We ran PET-MAD-S 1.6 (machine-learned potential) on HgZnS2 [P63mc] and found that its ΔE_f is -0.59 eV per atom.
When IrHf2TaO8 [Cmm2] is calculated with r²SCAN, the ΔE_f is -2.96 eV per atom.
When GaIn3O6 [Cm] is calculated with LAK (remark: doubtful: it includes the strain energy of another functional's geometry), the ΔE_f is -1.94 eV per atom.
We ran r²SCAN on AgPdCuBi [P3m1] (remark: doubtful: it includes the strain energy of another functional's geometry) and found that its ΔE_f is 0.24 eV per atom.
We ran LDA on PtTe [P42/mmc] (remark: doubtful: it includes the strain energy of another functional's geometry) and found that its ΔE_f is -0.13 eV per atom.
We ran PBE on Ni2In-type Cu2In and found that its ΔE_f is 0.09 eV per atom. In the lab, it shows a formation enthalpy of -24 kJ/mol (η).
When CsPbBr3 [Pnma] is calculated with LDA, the ΔE_f is -1.56 eV per atom.
When MoZrN2 [Pnnm] is calculated with WC (remark: doubtful: it includes the strain energy of another functional's geometry), the ΔE_f is -1.08 eV per atom.
We ran LAK on VSi [Pnma] (remark: doubtful: it includes the strain energy of another functional's geometry) and found that its ΔE_f is -0.38 eV per atom.
We ran revPBE on NbO2 [Pa-3] (remark: doubtful: it includes the strain energy of another functional's geometry) and found that its ΔE_f is -2.09 eV per atom. In experiments on NbO2 (I41/a), the formation enthalpy is -798.15 kJ/mol (298 K).
We ran r2SCAN+rVV10 on A15 V3Ge [Pm-3n] (remark: doubtful: it includes the strain energy of another functional's geometry) and found that its ΔE_f is -0.39 eV per atom. When V3Ge (Pm-3n) is measured, the formation enthalpy is -141.2 kJ/mol (cubic, 298 K).
When In8SeS4Te3 [Cmm2] is calculated with PET-MAD-S 1.6 (machine-learned potential), the ΔE_f is -0.50 eV per atom.
We ran BLYP on AgAu4In [P-6m2] and found that its ΔE_f is -0.04 eV per atom.
We ran SevenNet-0 (machine-learned potential) on Ru7Ag3 [P-6m2] and found that its ΔE_f is 0.16 eV per atom.
We ran PBE on Na3LiZn2S4 [Imm2] (remark: doubtful: it includes the strain energy of another functional's geometry) and found that its ΔE_f is -0.94 eV per atom.
We ran PBE+D3(BJ) on β-quartz GeO2 [P6222] (remark: doubtful: it includes the strain energy of another functional's geometry) and found that its ΔE_f is -1.51 eV per atom. Experiment gives GeO2 (amorphous) a formation enthalpy of -128.3 kcal/mol (298 K, glass).
When HfZrO4 [P21/c] is calculated with LAK (remark: doubtful: it includes the strain energy of another functional's geometry), the ΔE_f is -3.86 eV per atom.
When FeCoF2Cl2 [Cmmm] is calculated with LDA, the ΔE_f is -1.28 eV per atom.
We ran optB88-vdW on WMoTe4 [Cc] and found that its ΔE_f is -0.08 eV per atom.
When BiSbSeTe2 [R3m] is calculated with PET-OMat-S+D3(BJ) (machine-learned potential), the ΔE_f is -0.25 eV per atom.
We ran PBE on TiMoN2 [P4/mmm] (remark: doubtful: it includes the strain energy of another functional's geometry) and found that its ΔE_f is -0.88 eV per atom.
We ran r²SCAN on Mo2WS9 [P-3m1] and found that its ΔE_f is -0.06 eV per atom.
When thiospinel CuRh2S4 is calculated with LDA, the ΔE_f is -0.66 eV per atom.
When Ba2Nd2Fe4O11 [Cmmm] is calculated with PBE+U, the ΔE_f is -2.59 eV per atom.
We ran PBE on LuCr2Co2B [Cmm2] and found that its ΔE_f is -0.17 eV per atom.
We ran SevenNet-l3i5 (machine-learned potential) on InAlP2 [F-43m] and found that its ΔE_f is -0.42 eV per atom.
We ran PBE on Pt4GeSi [Pmmn] and found that its ΔE_f is -0.33 eV per atom.
When Fe5Co4Pt [P4/mmm] is calculated with optB88-vdW (remark: doubtful: it includes the strain energy of another functional's geometry), the ΔE_f is -0.06 eV per atom.
When MoLi7 [Fm-3m] is calculated with PBE (remark: doubtful: it includes the strain energy of another functional's geometry), the ΔE_f is 0.36 eV per atom.
When HfWO5 [Pmn21] is calculated with PBE, the ΔE_f is -2.61 eV per atom.
We ran r²SCAN on CuInW2O8 [P2] (remark: doubtful: it includes the strain energy of another functional's geometry) and found that its ΔE_f is -1.98 eV per atom.
When CaMgCuS3 [P-62m] is calculated with PBEsol, the ΔE_f is -1.12 eV per atom.